First-principles data

Task: estimate the OFR2 result for the Co-Ni-Cu compound Co3Ni5Cu2 (#156).
Answer: near-Fermi-level density of states (DOS, window half-width ≈ 0.4 eV) 1.051 states/eV per atom, spin polarisation in the vicinity of the Fermi level -68.59 % and largest atomic spin magnetic moment 1.811 μ_B

Q: What does r2SCAN give for a neutral N vacancy (site 4 of 4) in yttrium scandium indium nitride (Y3Sc4InN8) (#115) (32 atoms per supercell)?
A: The mean radial displacement of the defect's first coordination shell (positive outward) is 0.057 Å and the maximum change in position of a host atom is 0.153 Å.

Q: What does PBEsol give for the (100) surface of La2Sc2BiSb (I4mm) (9.0 Å film)?
A: The work function Φ is 3.3 eV.

Task: estimate the HSE06 result for the (100) surface of V4Ru4Ir5 (I4/m) (9.7 Å film).
Answer: work function Φ 4.6 eV

Q: What does r2SCAN give for the neutral B interstitial in strontium palladium silicide (SrPd4Si2) (#136) (28 atoms per supercell)?
A: The near-Fermi-level density of states (DOS, window half-width ≈ 0.4 eV) is 0.424 states/eV per atom.

Q: What does r2SCAN give for the (100) surface of Ti2ZnAl3 (Cmmm) (5.8 Å film)?
A: The near-Fermi-level density of states (DOS, window half-width ≈ 0.2 eV) is 0.667 states/eV per atom.

Q: What does PBEsol give for a neutral Sr vacancy in Sr-Ca-Mg compound SrCa6Mg2 (#123) (relative to the pure elements, supercell of 36 atoms) (remark: doubtful)?
A: The defect formation enthalpy ΔHf is 2.1 eV.

Task: estimate the HSE06 result for a (100) surface slab of Mg-Y-Al compound MgYAl4 (film thickness ca. 9 Å, Miller–Bravais indices {11-20} in the underlying hexagonal lattice).
Answer: near-Fermi-level density of states (DOS, window half-width ≈ 0.2 eV) 0.384 states/eV per atom

Task: estimate the HSE06 result for the (110) surface of Ba-Au compound BaAu2 (#141) (6.3-Å-thick slab).
Answer: theoretical band-gap energy 0.0 eV

Q: What does N12 give for C substituting for O in Ba4In2O (P21/m) (1 in 4)?
A: The near-Fermi-level density of states (DOS, window half-width ≈ 0.4 eV) is 0.864 states/eV per atom.

Task: estimate the MGGAC result for a (100)-oriented Zr3SiN surface (#63) (3.4-Å-thick slab).
Answer: work function Φ 3.3 eV

Q: What does r2SCAN give for the (11-20) surface of La-Ag-Zn compound LaAg2Zn (#166) (6.9-Å-thick slab)?
A: The E_surf is 1.0 J/m^2.

Task: estimate the r2SCAN result for a neutral As vacancy (site 2 of 2) in Y4As3Te (#194) (48 atoms per supercell).
Answer: near-Fermi-level density of states (DOS, window half-width ≈ 0.4 eV) 0.297 states/eV per atom

Task: estimate the PBEsol result for the (100) surface of sodium aluminum silicide (NaAlSi) (#129) (8.2-Å-thick slab).
Answer: E_vac − E_CBM 3.3 eV

Q: What does HISS give for the (101) surface of Ru-Co-Cu-Al compound Ru2CoCuAl2 (#123) (8.3-Å-thick slab) (remark: doubtful: it includes the strain energy of another functional's geometry)?
A: The E_surf is 2.4 J/m^2.

Measurements on Ir3Si (I4/mcm) find a formation enthalpy of -36.7 kcal/mol (298 K).
Q: What does r2SCAN give for iridium silicide (Ir3Si) (#140)?
A: The formation enthalpy is -0.4 eV/atom.